First-principles data

HfZr₂TiN₄ in P3m1, trigonal, v_N⁰ (next to 3 Hf and 3 Zr), periodic cell with 32 atoms by DFT-r2SCAN → density of states within about 0.4 eV of the Fermi level 0.332 states/eV per atom
Mg₂PdGa₈ in P4/mmm, tetragonal, Gaᵢ⁰, periodic cell with 33 atoms by DFT-r2SCAN → largest shift of a host atom 0.169 Å
wolframite-type MgMoO₄ in P2/c, monoclinic, Si_Mg, 12.5% Si doping by r²SCAN+D3(BJ)-ATM → net spin moment of the cell 2 μB, largest spin moment on one atom 0.424 μB
LaAuO₃ in P2₁/m, monoclinic, Cuᵢ⁰, periodic cell with 30 atoms by DFT-r2SCAN → net spin moment of the cell 1 μB, largest spin moment on one atom 0.416 μB
TaW3Mo4 in Immm, (010) surface, 4.5 Å film by HISS (remark: doubtful: it includes the strain energy of another functional's geometry) → surface energy 3.5 J/m²
PtCoCu₂ in I-4m2, tetragonal by DFT-r2SCAN → density of states within about 0.4 eV of the Fermi level 0.618 states/eV per atom, spin polarisation near the Fermi level -53.72 %, largest spin moment on one atom 2.064 μB, energy of mixing from PtCu3 and PtCo3 in the I4/mmm structure 90.23 meV/atom
Sc₅Bi in Cmmm, orthorhombic, (010) surface plane, slab thickness = 20.9 Å by DFT-PBEsol → theoretical band gap 0.0 eV
Pd₆CuAs in I4/mmm, tetragonal by r²SCAN+rVV10 → formation energy -0.2 eV per atom
Ti₁₀NiSnSb₄ in C2, monoclinic, Ti_Sb⁰, relative to the pure elements, supercell of 32 atoms by DFT-r2SCAN → formation energy 2.2 eV
UOs2Si2 in Fmmm, As substituting for Si, 1 in 16 by OFR2 → density of states within about 0.4 eV of the Fermi level 0.710 states/eV per atom, net spin moment of the cell 0.006 μB, largest spin moment on one atom 1.910 μB
Pd₇Ni₅, (100)-oriented film, t ≈ 11 Å, outermost Ni atoms replaced with Co by DFT-HSE06 → work function 4.6 eV
PtS₂ in R-3m, rhombohedral, two-dimensional structure, 1 ML by HSE06+D3 → cleavage energy 0.3 J/m²
BaPtS6 in P-1 by PBE0-1/3 → theoretical band gap 3.7 eV
TiNb₂Ga₄ in I4/mmm, tetragonal by DFT-PBEsol → density of states within about 0.4 eV of the Fermi level 0.413 states/eV per atom
Au2ZnAl2 in Pmmn, (010) surface, 8.7 Å film by DFT-HSE06 → work function 4.5 eV
L10 AuCu, Mn_Cu, substituted fraction x = 1/16 by DFT-r2SCAN → density of states within about 0.4 eV of the Fermi level 0.284 states/eV per atom, spin polarisation near the Fermi level -5.78 %, net spin moment of the cell 4.571 μB, largest spin moment on one atom 4.276 μB
Y₂PtIn in P4/mmm, tetragonal, (110) surface plane, slab thickness = 12.5 Å by DFT-HSE06 → theoretical band gap 0.0 eV
InBiO₄ in Cmmm, orthorhombic, N_O (next to 2 Bi and 1 In), substituted fraction x = 1/16 by DFT-PBEsol → net spin moment of the cell 1 μB, largest spin moment on one atom 0.805 μB
Mg₃Zn₅S₈ in P3m1, trigonal, N_S (site 5 of 8), substituted fraction x = 1/24 by DFT-HSE06 (remark: doubtful: the run may have ended in a false, metastable or unconverged electronic or spin state) → theoretical widest gap near the Fermi level 3.195 eV, theoretical gap between filled and empty levels 0.000 eV, net spin moment of the cell 0.014 μB, largest spin moment on one atom 0.225 μB
MoRuAl in I4mm, tetragonal, (110) surface plane, slab thickness = 8.3 Å by DFT-PBEsol → surface energy 2.6 J/m²
Ca₄PdAu₂Ag in R-3m, rhombohedral, (11-20) surface plane, slab thickness = 5.0 Å by DFT-PBEsol → density of states within about 0.2 eV of the Fermi level 0.512 states/eV per atom
FePt₂Ni in I-4m2, tetragonal, (100) surface plane, slab thickness = 3.7 Å by DFT-r2SCAN → magnetic moment 1.3 μB per atom
InGa₅NP₄As in R3, rhombohedral by r²SCAN+D3(BJ)-ATM → volume 20 Å³ per atom
BaMnIn3 in Pm-3m by DFT-PBEsol → magnetic moment 0.3 μB per atom
LiScPdSn in F-43m, cubic, (110) surface plane, slab thickness = 9.1 Å by HISS+SOC (remark: doubtful: so small a gap may close between the k-points) → theoretical band gap 0.0 eV
TaVGe in P4/nmm, tetragonal, Va_Ge⁰, periodic cell with 24 atoms by WC → density of states within about 0.4 eV of the Fermi level 0.626 states/eV per atom
Sr₂Ni₃ in P-3m1, trigonal, (10-10) surface plane, slab thickness = 10.5 Å by DFT-HSE06 (remark: doubtful: the cells may be in different spin or electronic states, so their differences needn't come from the stated change) → work function 2.9 eV
La₂SbO₂ in I4/mmm, tetragonal by vdW-DF-cx → density of states within about 0.2 eV of the Fermi level 0.175 states/eV per atom
Au3Ag2In3 in C2/m, neutral Ag interstitial, 24-atom cell by r²SCAN+SOC → density of states within about 0.4 eV of the Fermi level 0.280 states/eV per atom
Cs₂Y₂S₃Te in P3m1, trigonal, (11-20) surface plane, slab thickness = 8.3 Å by DFT-HSE06 → surface energy 0.4 J/m²
BiAlO3 in Pnma, (100) surface, 10.8 Å film by DFT-PBEsol → ionization energy 5.7 eV
RhCu₅ in C2/m, monoclinic, (010) surface plane, slab thickness = 7.3 Å by PET-OMat-S (machine-learned potential) → surface energy 1.7 J/m²